Computed values

| Formula | Symmetry | Case | Functional | Ionization potential [eV] |
|---|---|---|---|---|
| monoclinic HfO2 | P21/c | (010) surface, 7.7 Å film | DFT (PBE) | 3.73 |